Simulation summary

[DFT (r2SCAN)] underdense amorphous InGaZnO4 of density 5.24 g/cm³, O atom (bonded to 2 In and 1 Ga; 3.52 Å from the defect) at interstitial H (charge -1; as a hydroxyl; nearest metals In at 2.5 Å, In at 2.7 Å, Zn at 2.8 Å, In at 2.8 Å and In at 3.1 Å) (remark: not checked against measurements; a learned potential made the glass; metals trap two of the electrons, and in HSE06 such forms are almost never as stable as charge +1; includes a lasting rearrangement of the glass; without the cell's charged background, about 0.2 eV higher per unit of positive charge; with the core hole its sign may differ): initial-state O 1s core-level binding energy shift relative to the O average in the defect-free film = 0.10 eV, O 1s binding energy shift without final-state effects, relative to the same atom in the absence of the defect = 0.23 eV